AgZnCrF6 (P-31c)
functional: r2SCAN+U
average QTAIM atomic volume of Ag: 20.2 Å^3
average QTAIM atomic volume of Zn: 8.8 Å^3
average QTAIM atomic volume of Cr: 7.5 Å^3
average QTAIM atomic volume of F: 14.3 Å^3

nickel phosphide (Ni5P4) (P6_3mc, No. 186)
functional: r²SCAN
average QTAIM atomic volume of Ni: 10.2 Å^3
average QTAIM atomic volume of P: 14.1 Å^3

barium strontium indium oxide (BaSr2InO) (P4/mmm, No. 123)
functional: r2SCAN+rVV10
average QTAIM atomic volume of Ba: 29.1 Å^3
average QTAIM atomic volume of Sr: 21.8 Å^3
average QTAIM atomic volume of In: 57.3 Å^3
average QTAIM atomic volume of O: 17.2 Å^3

Hf-Co-In compound Hf3Co2In3 (P-62m, No. 189)
functional: r²SCAN
average QTAIM atomic volume of Hf: 15.1 Å^3
average QTAIM atomic volume of Co: 17.7 Å^3
average QTAIM atomic volume of In: 22.6 Å^3

Y6ZnAl5 (Cmmm)
functional: r²SCAN
average QTAIM atomic volume of Y: 17.7 Å^3
average QTAIM atomic volume of Zn: 25.4 Å^3
average QTAIM atomic volume of Al: 29.6 Å^3

yttrium magnesium nickel oxide (Y2MgNiO6) (R-3, No. 148)
functional: r2SCAN+U
average QTAIM atomic volume of Y: 12.3 Å^3
average QTAIM atomic volume of Mg: 4.2 Å^3
average QTAIM atomic volume of Ni: 6.3 Å^3
average QTAIM atomic volume of O: 11.8 Å^3

ordered Ba0.05Ca0.95 (P4/mmm, No. 123)
functional: r²SCAN
average QTAIM atomic volume of Ba: 42.8 Å^3
average QTAIM atomic volume of Ca: 44.2 Å^3

F5 Li1 Si1 (C2/c, No. 15)
functional: r²SCAN
average QTAIM atomic volume of Li: 3.1 Å^3
average QTAIM atomic volume of Si: 2.3 Å^3
average QTAIM atomic volume of F: 15.0 Å^3